Computed values

ordered In0.5Ga0.5S0.5Se0.5 in P-6m2, hexagonal, ε_biax = -1.5% in the (0001) plane by PBE+D3(BJ) => E(ε) − E(0) 3.539 meV/atom, average in-plane stress (σ_xx + σ_yy)/2 (tensile > 0) -1.532 GPa
hercynite (iron aluminate), ε_biax = +2.25% in the (001) plane by PET-OMat-S (machine-learned potential) => E(ε) − E(0) 5.429 meV/atom, average in-plane stress (σ_xx + σ_yy)/2 (tensile > 0) 3.701 GPa
RhRu11 in Amm2, orthorhombic, biaxially strained by +2.4% in the (010) plane, cell otherwise fixed by GFN1-xTB (tight binding) => E(ε) − E(0) 24.25 meV/atom, average in-plane stress (σ_xx + σ_yy)/2 (tensile > 0) 10.49 GPa
Co5NiPd in Cm, monoclinic, biaxially strained by +2% in the (001) plane, cell otherwise fixed by EAM (force field) => E(ε) − E(0) 10.54 meV/atom, average in-plane stress (σ_xx + σ_yy)/2 (tensile > 0) 6.858 GPa
MgZn2O3 in Imm2, +1.8% shear strain between [001] and [100] by PET-OMAD-S (machine-learned potential) => E(ε) − E(0) 0.723 meV/atom, shear stress σ_s 1.115 GPa
Al2InN3 in P-3m1, +2% biaxial strain in the (0001) plane, other dimensions held by PBE => E(ε) − E(0) 12.96 meV/atom, average in-plane stress (σ_xx + σ_yy)/2 (tensile > 0) 10.21 GPa
Cl4Cs6O in R-3c, rhombohedral, ε_[11-20] = -1.6%, uniaxial by PET-OMAD-S (machine-learned potential) => E(ε) − E(0) 0.493 meV/atom, stress along the uniaxial loading direction (positive for tension) -0.268 GPa
ordered Sn0.25Ge0.5Si0.25O2 in Cmmm, orthorhombic, ε_[100] = -0.5%, uniaxial by MACE-MPA-0 (machine-learned potential) => E(ε) − E(0) 0.304 meV/atom, stress along the uniaxial loading direction (positive for tension) -1.964 GPa
zabuyelite (Li2CO3) in C2/c, -0.75% biaxial strain in the (100) plane by PBE+D4 => E(ε) − E(0) 0.357 meV/atom, average in-plane stress (σ_xx + σ_yy)/2 (tensile > 0) -0.769 GPa
ordered Ge1.5Si1.5N4 in C2, monoclinic, biaxially strained by +1.6% in the (001) plane, cell otherwise fixed by PBEsol => E(ε) − E(0) 8.888 meV/atom, average in-plane stress (σ_xx + σ_yy)/2 (tensile > 0) 8.378 GPa
MoS4Se2W2, 2D form, +1% in-plane biaxial strain by PBEsol => E(ε) − E(0) 2.807 meV/atom, mean in-plane stress (σ_xx + σ_yy)/2 (negative in compression) 1.624 N/m
Sb2Te3 (antimony telluride), 2D form, uniaxial strain ε_xx = +1.6%, x ∥ shortest lattice vector by PBE => E(ε) − E(0) 1.351 meV/atom, 2D uniaxial stress σ (positive in tension) 0.856 N/m
zinc-blende InP in F-43m, +3.6% shear strain between [110] and [001] by PET-OMAD-S (machine-learned potential) => E(ε) − E(0) 4.502 meV/atom, shear stress σ_s 1.551 GPa
Si4TaTi3 in Pmmm, orthorhombic, ε_[100] = -1.6%, uniaxial by PET-OMAD-S (machine-learned potential) => E(ε) − E(0) 1.292 meV/atom, stress along the uniaxial loading direction (positive for tension) -1.791 GPa
CdK2O6Se2 in R-3m, rhombohedral, ε_biax = +0.5% in the (0001) plane by PBEsol => E(ε) − E(0) 0.345 meV/atom, average in-plane stress (σ_xx + σ_yy)/2 (tensile > 0) 0.673 GPa
MoSi6W2 in C222, orthorhombic, ε_[001] = -1%, uniaxial by PBE (remark: doubtful: it includes the strain energy of another functional's geometry) => E(ε) − E(0) 3.089 meV/atom
fluorite-type Al2Cu in Fm-3m, cubic, ε_biax = -0.5% in the (111) plane by EAM (force field) => E(ε) − E(0) 0.666 meV/atom, average in-plane stress (σ_xx + σ_yy)/2 (tensile > 0) -1.403 GPa
LiNbO3-type manganese metastannate, ε_biax = -1% in the (0001) plane by PBEsol => E(ε) − E(0) 2.248 meV/atom, average in-plane stress (σ_xx + σ_yy)/2 (tensile > 0) -3.033 GPa
HfTiN in Pmn21, +2.4% uniaxial strain along [010] by PBE => E(ε) − E(0) 3.509 meV/atom, stress along the uniaxial loading direction (positive for tension) 3.671 GPa
ordered GaP0.4As0.4Sb0.2 in Cm, monoclinic, ε_biax = -1.5% in the (001) plane by GFN1-xTB (tight binding) => E(ε) − E(0) 3.630 meV/atom, average in-plane stress (σ_xx + σ_yy)/2 (tensile > 0) -1.624 GPa
HfO4Sn in P-421m, tetragonal, ε_[110] = +3%, uniaxial by SevenNet-0 (machine-learned potential) => E(ε) − E(0) 10.47 meV/atom, stress along the uniaxial loading direction (positive for tension) 8.612 GPa
cubic indium nitride, ε_biax = -3% in the (001) plane by GFN1-xTB (tight binding) => E(ε) − E(0) 10.54 meV/atom, average in-plane stress (σ_xx + σ_yy)/2 (tensile > 0) -3.264 GPa
CNa2SSr2 in P-6, hexagonal, ε_[0001] = +1.5%, uniaxial by SevenNet-l3i5+D3(BJ) (machine-learned potential) => E(ε) − E(0) 0.794 meV/atom, stress along the uniaxial loading direction (positive for tension) 0.783 GPa
ordered Ta0.5Nb0.5C in R-3m, rhombohedral, ε_biax = -1.5% in the (0001) plane by LDA (remark: doubtful) => E(ε) − E(0) 10.07 meV/atom
Zn2SSe in P3m1, -1.5% biaxial strain in the (0001) plane by RPBE => E(ε) − E(0) 4.062 meV/atom, average in-plane stress (σ_xx + σ_yy)/2 (tensile > 0) -1.899 GPa
Si11GeN16 in P1, +2% uniaxial strain along [001], other dimensions held by GFN1-xTB (tight binding) => E(ε) − E(0) 4.191 meV/atom, stress along the uniaxial loading direction (positive for tension) 5.873 GPa
ε-tantalum nitride in P-62m, hexagonal, biaxially strained by +3% in the (0001) plane, cell otherwise fixed by PET-OMAD-S (machine-learned potential) => E(ε) − E(0) 42.23 meV/atom, average in-plane stress (σ_xx + σ_yy)/2 (tensile > 0) 19.01 GPa
FeNiO2 in C2/m, -0.5% uniaxial strain along [010] by SevenNet-l3i5 (machine-learned potential) (remark: doubtful: it relaxed to a cell whose proportions differ from the given one's by over 8%) => E(ε) − E(0) 0.131 meV/atom, stress along the uniaxial loading direction (positive for tension) -0.833 GPa
Ta2O5 in Cmmm, +1.5% uniaxial strain along [001] by PBE (remark: doubtful) => E(ε) − E(0) 6.204 meV/atom
ordered K0.6Na0.4Cl in Immm, orthorhombic, ε_[010] = +1%, uniaxial by PBEsol => E(ε) − E(0) 0.097 meV/atom, stress along the uniaxial loading direction (positive for tension) 0.425 GPa
TaNbN2 in P3m1, +2% uniaxial strain along [11-20], other dimensions held by PET-MAD-S 1.6 (machine-learned potential) => E(ε) − E(0) 6.266 meV/atom, stress along the uniaxial loading direction (positive for tension) 9.090 GPa
In3N8V3 in P-6, hexagonal, biaxially strained by -2.4% in the (0001) plane, cell otherwise fixed by PBE => E(ε) − E(0) 12.70 meV/atom, average in-plane stress (σ_xx + σ_yy)/2 (tensile > 0) -5.381 GPa